formula; space group; case; method; theoretical band gap [eV]
InNi2Sb; Fm-3m; pressure: 4 GPa; PBEsol; 0.00
AlB3N4; Imm2; at 6 GPa; PBE0; 5.11